Simulation summary

formula & symmetry & method & remark & electron effective mass m* [m0] \\
\hline
C$_{5}$H$_{8}$BrIN$_{2}$OTe & P-1 & PBEsol+D3(BJ) & doubtful & 4.00 \\